DFT results

La2Te5 in Cmcm
functional: r2SCAN+rVV10
nearest neighbours (Te–Te): 3.16 Å
nearest neighbours (La–Te): 3.27 Å

Fe2O3Pr2Se2 in I4/mmm
functional: r2SCAN and PBEsol+U
static dielectric constant: 22.2